Calculated properties

Calculations on Au3CuLa2Ge4 (No. 115) with r2SCAN yield an EFG tensor eigenvalue V_zz for La of 4.57 ×10²¹ V/m², an EFG asymmetry (La) of 0.00, an unsigned quadrupole coupling constant (QCC) of La of 22.8 MHz, a position of the highest-frequency peak in the lanthanum NQR spectrum of 4.88 MHz, an EFG tensor eigenvalue V_zz for Cu of -1.70 ×10²¹ V/m² and an EFG asymmetry (Cu) of 0.00.
With r2SCAN, we obtain for Zr8Rh3Cu (P4/mmm) a density of states at the Fermi level of 0.67 per eV per atom.
Calculations on ThGaCsS4 (No. 11) with r²SCAN+rVV10 yield an electron effective mass along the b axis of 0.80 m_0, an electron mass parallel to the a-axis of 0.99 m_0 and an electron effective mass perpendicular to the ab plane of 24 m_0.
Calculations on V2TiTe6 (No. 2) with r²SCAN+rVV10 yield an average partial charge on titanium by Bader partitioning of 1.47 e, an average partial charge on vanadium by Bader partitioning of 1.14 e and an average partial charge on tellurium by Bader partitioning of -0.63 e.
Calculations on Cu2(NO3)4·5H2O (No. 15) with HSE06 yield a theoretical smallest valence-to-conduction band separation at the same k-point of 4.33 eV.
With r²SCAN+rVV10, we obtain for GaHg2CuTe4 (No. 121) a theoretical bandgap of 0.08 eV.
With r2SCAN, we obtain for Ti6Al2O (P-3m1) a volume-specific absorption cross-section σ_abs/V of a small sphere in H₂O (400–700 nm) of 15 μm²/μm³ and a volume-specific absorption cross-section σ_abs/V of a small sphere in H₂O (700–1350 nm) of 4.7 μm²/μm³.
With r2SCAN, we obtain for MoCeBaN4 (No. 11) an electron effective mass of 23.00 m_0.
With r2SCAN, we obtain for Bi2ZnF8 (C2/m) a bulk modulus B_0 of 70 GPa.
Calculations on SrMoO4 (Cmcm) with r2SCAN yield an energy separation between the two highest valence bands of 0.00 eV.
Calculations on Hf4SiC2As (No. 187) with r2SCAN yield a theoretical bandgap of 0.00 eV.
With r2SCAN, we obtain for GaFe6La12 (No. 204) a magnetic moment of 0.00 μB/atom.